Calculated properties

formula	case	method	remark	Fermi level, counted upwards from the conduction band minimum, at which the ion takes two electrons and parts into a neutral O vacancy and a distant ion (charge +1) [eV]
Cl on O's site in amorphous In-Ga oxide (In:Ga = 1:1)	at an O site originally bonded to Ga at 1.84 Å, Ga at 1.86 Å, In at 2.08 Å	HSE06 (relaxed in HSE06)	a learned potential made the glass; not checked against measurements; one site in one model; a lower form exists; includes a lasting rearrangement of the glass	0.44
single F-for-O substitution in an amorphous oxide with cation composition In:Ga:Zn = 5:1:6	on the oxygen site formerly bound to zinc at 2.02 and 2.24 Å and to indium at 2.14 and 2.36 Å	HSE06	a learned potential made the glass; not checked against measurements; one site in one model	0.67
single F-for-O substitution in an amorphous oxide with cation composition In:Ga:Zn = 1:3:6	O site, d(Ga–O) = 1.82, 1.83 Å and d(Zn–O) = 1.98 Å in the defect-free cell	DD-PBE0	a learned potential made the glass; not checked against measurements; one site in one model	-0.47
substitutional chlorine impurity (Cl_O) in an amorphous oxide of In and Zn in the atomic ratio 5:1	O site with Zn–O = 1.93 Å and In–O = 2.10, 2.14 Å before defect formation	HISS	a learned potential made the glass; not checked against measurements; one site in one model; a lower form exists	0.48
substitutional chlorine impurity (Cl_O) in low-density (5.24 g cm⁻³) amorphous InGaZnO₄	O site, d(Ga–O) = 1.84, 1.84 Å and d(Zn–O) = 2.04 Å in the defect-free cell	HSE06 (relaxed in HSE06)	a learned potential made the glass; not checked against measurements; one site in one model	0.09
F on O's site in amorphous In-Ga-Zn oxide (In:Ga:Zn = 3:1:2)	at an O site originally bonded to Ga at 1.80 Å, In at 2.07 Å, In at 2.24 Å	HSE06 (relaxed in HSE06)	a learned potential made the glass; not checked against measurements; one site in one model	0.37
single F-for-O substitution in an amorphous oxide with cation composition In:Ga:Zn = 1:1:4	mean value over the sites	HSE06	a learned potential made the glass; not checked against measurements; the sites that gave a value needn't be typical	0.54
Cl on O's site in amorphous In-Ga-Zn oxide (In:Ga:Zn = 1:2:1)	at an O site originally bonded to Ga at 1.84 Å, Ga at 1.87 Å, Zn at 2.33 Å	HISS	a learned potential made the glass; not checked against measurements; one site in one model	0.36
F on O's site in amorphous In-Ga oxide (In:Ga = 2:1)	at an O site originally bonded to Ga at 1.84 Å, In at 2.11 Å, In at 2.20 Å	DD-PBE0	a learned potential made the glass; not checked against measurements; one site in one model	0.66
Cl on O's site in amorphous In-Zn oxide (In:Zn = 1:1)	at an O site originally bonded to Zn at 1.95 Å, In at 2.05 Å, In at 2.11 Å	HISS	a learned potential made the glass; not checked against measurements; one site in one model; includes a lasting rearrangement of the glass	0.60
F on O's site in amorphous Ga-Zn oxide (Ga:Zn = 1:1)	at an O site originally bonded to Ga at 1.79 Å, Zn at 1.90 Å, Zn at 1.95 Å	HSE06 (relaxed in HSE06)	a learned potential made the glass; not checked against measurements; one site in one model	-0.18
Cl on O's site in amorphous Ga-Zn oxide (Ga:Zn = 1:2)	mean over sites	HSE06 (relaxed in HSE06)	a learned potential made the glass; not checked against measurements	0.00
single F-for-O substitution in an amorphous oxide with cation composition In:Ga:Zn = 2:1:2	O site with Ga–O = 1.90 Å and In–O = 2.04, 2.11 Å before defect formation	r2SCAN	a learned potential made the glass; not checked against measurements; one site in one model	0.63
single F-for-O substitution in an amorphous oxide with cation composition In:Ga:Zn = 4:2:3	O site with Zn–O = 2.08 Å and In–O = 2.11, 2.18, 2.21 Å before defect formation	HSE06	a learned potential made the glass; not checked against measurements; one site in one model	0.62
substitutional fluorine impurity (F_O) in an amorphous oxide of In and Zn in the atomic ratio 1:3	at the oxygen site with four zinc nearest neighbours at 1.92, 1.96, 1.99 and 2.02 Å prior to defect formation	HSE06 (relaxed in HSE06)	a learned potential made the glass; not checked against measurements; one site in one model; includes a lasting rearrangement of the glass	0.89
substitutional fluorine impurity (F_O) in an amorphous oxide of Ga and Zn in the atomic ratio 1:5	O site, d(Zn–O) = 1.88, 1.90 Å and d(Ga–O) = 1.98 Å in the defect-free cell	DD-PBE0	a learned potential made the glass; not checked against measurements; one site in one model	-0.01